| crystal | case | theory | remark | core-level O 1s binding-energy shift (relative to O bonded to C and Si in gaseous Si(OEt)4) [eV] |
|---|---|---|---|---|
| clean α-Al2O3(0001) | O atom (bonded to C and Si; one of 3 alike) of intact adsorbed Si(OEt)4, coverage 0.73 per nm² | PBEsol ΔSCF on r2SCAN+rVV10 geometries | not checked against measurements | 0.42 |